Calculated properties

clean InP (110), neutral Si atom on P's site, periodic surface cell, 1.47 nm²; r²SCAN+rVV10; mean Si–host bond length ⟨d⟩ at a site in the outermost atomic layer: 2.57 Å; average Si–host bond length for Si in the second atomic layer: 2.56 Å; average Si–host bond length for Si in the third atomic layer: 2.57 Å; average Si–host bond length in the fourth layer: 2.54 Å; mean distance from silicon in the sixth atomic layer to its bonded host neighbours: 2.54 Å